optB88-vdW//r²SCAN+rVV10 run on methylated amorphous SiO2 with 2.8 × 10¹⁴ Si-CH3/cm² and 1.4 × 10¹⁴ OH/cm² (SiOCH model), hexanethiol adsorbed, cell footprint 1.45 nm² (remark: not checked against measurements; one patch of a glass that a learned potential made; the slab may have a lower form) finished: E_ads of the molecule (negative = bound) = -1.12 eV
r²SCAN+rVV10 run on clean copper (111) surface, tricarbonyl(trimethylenemethane)ruthenium adsorbed on a full inhibitor layer of aniline (bound by aniline → C6H6N* + ½ H2; 5.4 per nm²), less one molecule per cell,, cell footprint 1.48 nm² (remark: not checked against measurements) finished: E_ads of the molecule (negative = bound) = -0.47 eV